With HSE06 on r²SCAN+rVV10 geometries, we obtain for B1-phase AlN with Be occupying 4.17% and Si occupying 4.17% of cation sites (stress-free, one quasi-random Al44Be2Si2N48 cell) (remark: not checked against measurements) a highest occupied level relative to that of the wurtzite phase, aligned at the anions of 0.77 eV and a shift of the conduction band minimum from its wurtzite-phase value, referenced to the anions of 0.62 eV. With HSE06 on r²SCAN+rVV10 geometries, we obtain for B1-phase GaN with Zn occupying 8.33% and Ge occupying 8.33% of cation sites (stress-free, one quasi-random Ga40Zn4Ge4N48 cell) (remark: not checked against measurements) a highest occupied level relative to that of the wurtzite phase, aligned at the anions of -0.07 eV and a shift of the conduction band minimum from its wurtzite-phase value, referenced to the anions of -1.09 eV. With HSE06 on r²SCAN+rVV10 geometries, we obtain for B1-phase AlN with Mg occupying 25% and Sn occupying 25% of cation sites (stress-free, one quasi-random Al24Mg12Sn12N48 cell) (remark: not checked against measurements) a highest occupied level relative to that of the wurtzite phase, aligned at the anions of -0.41 eV and a shift of the conduction band minimum from its wurtzite-phase value, referenced to the anions of 1.44 eV. With HSE06 on r²SCAN+rVV10 geometries, we obtain for planar-constrained layered-hexagonal GaN:As (As on 4.17% of anion sites) (stress-free, Ga48N46As2 cell) (remark: not checked against measurements) a highest occupied level relative to that of the wurtzite phase, aligned at the anions of 0.24 eV and a shift of the conduction band minimum from its wurtzite-phase value, referenced to the anions of -0.10 eV. With HSE06 on r²SCAN+rVV10 geometries, we obtain for zirconium-doped, cation-deficient ZnO, hexagonal BN-like polymorph with planarity enforced, 2.08% dopant and 2.08% compensating vacancies on cation sites (stress-free, one quasi-random Zn46ZrO48 cell) (remark: not checked against measurements) a highest occupied level relative to that of the wurtzite phase, aligned at the anions of -0.30 eV and a shift of the conduction band minimum from its wurtzite-phase value, referenced to the anions of 0.05 eV. With HSE06 on r²SCAN+rVV10 geometries, we obtain for layered hexagonal GaN doped with 25 cat% Nd, held flat (stress-free, one quasi-random Ga36Nd12N48 cell) (remark: not checked against measurements; 4f levels left out) a highest occupied level relative to that of the wurtzite phase, aligned at the anions of 0.48 eV and a shift of the conduction band minimum from its wurtzite-phase value, referenced to the anions of -0.20 eV. Calculations on layered hexagonal (held flat) AlN with In on 4.17% of the cation sites and Gd on 4.17% of the cation sites (stress-free, one quasi-random Al44In2Gd2N48 cell) with HSE06 on r²SCAN+rVV10 geometries (remark: not checked against measurements; 4f levels left out) yield a highest occupied level relative to that of the wurtzite phase, aligned at the anions of 1.08 eV and a shift of the conduction band minimum from its wurtzite-phase value, referenced to the anions of 0.22 eV. Calculations on layered hexagonal AlN co-doped with 25 cat% Be and 25 cat% Hf, held flat (stress-free, one quasi-random Al24Be12Hf12N48 cell) with HSE06 on r²SCAN+rVV10 geometries (remark: not checked against measurements) yield a highest occupied level relative to that of the wurtzite phase, aligned at the anions of 1.52 eV and a shift of the conduction band minimum from its wurtzite-phase value, referenced to the anions of -0.36 eV. With HSE06 on r²SCAN+rVV10 geometries, we obtain for zinc blende AlN co-doped with 12.5% Be and 12.5% Ti on the cation sites (stress-free, one quasi-random Al36Be6Ti6N48 cell) (remark: not checked against measurements) a highest occupied level relative to that of the wurtzite phase, aligned at the anions of -0.38 eV and a shift of the conduction band minimum from its wurtzite-phase value, referenced to the anions of 0.07 eV. Calculations on zinc blende Zn0.67Mg0.33O with Ce on 4.17% of the cation sites and compensating vacancies on 4.17% of the cation sites (stress-free, one quasi-random Zn28Mg16Ce2O48 cell) with HSE06 on r²SCAN+rVV10 geometries (remark: not checked against measurements) yield a highest occupied level relative to that of the wurtzite phase, aligned at the anions of 0.27 eV and a shift of the conduction band minimum from its wurtzite-phase value, referenced to the anions of -0.46 eV. Calculations on layered hexagonal AlN doped with 4.17 cat% Sb, held flat (stress-free, one quasi-random Al46Sb2N48 cell) with HSE06 on r²SCAN+rVV10 geometries (remark: not checked against measurements) yield a highest occupied level relative to that of the wurtzite phase, aligned at the anions of 0.92 eV and a shift of the conduction band minimum from its wurtzite-phase value, referenced to the anions of 0.27 eV. Calculations on rocksalt-structured Zn0.67Mg0.33O with substitutional Zr (4.17% of cation sites) and charge-compensating cation vacancies (4.17% of cation sites) (stress-free, one quasi-random Zn28Mg16Zr2O48 cell) with HSE06 on r²SCAN+rVV10 geometries (remark: not checked against measurements) yield a highest occupied level relative to that of the wurtzite phase, aligned at the anions of 0.26 eV and a shift of the conduction band minimum from its wurtzite-phase value, referenced to the anions of 0.63 eV.